Simulation summary

VTeS (C2/m), double counting: fixed, kelvin: 600 by PBEsol+DMFT at 600 K with a fixed double counting -> magnetic-ion character at the poorer band edge in DMFT, set to 0 if gapless or if a wide band determines the gap 0.0 %
BiSbTe3 (R3m) by r2SCAN+D4 -> total magnetic moment per atom 0.0 μ_B/atom
W2I3Cl3 (P-62m) by r2SCAN+U+rVV10 -> atomic volume 35 Å3/atom
gadolinium palladium silicide GdPdSi (Pnma) by r²SCAN -> largest site-resolved magnetic moment 7.08 Bohr magnetons, spontaneous magnetization 0.00 T, absolute DOS spin polarization at EF 0.0 %, energy of the lowest non-ferromagnetic order relative to the ferromagnetic state -8 meV per magnetic atom
Ni2Sb3Te (P2_1) by r²SCAN -> atomic volume 21 Å3/atom
cesium potassium chromium chloride Cs2KCrCl6 (Fm-3m) by r2SCAN+U+rVV10 -> total magnetic moment per atom 0.0 μ_B/atom
potassium magnesium phosphide K4MgP2 (R-3m) by r²SCAN -> calculated bandgap energy 0.9 eV
sodium vanadium tungsten oxide NaVWO6 (P-1) by r²SCAN -> atomic volume 13 Å3/atom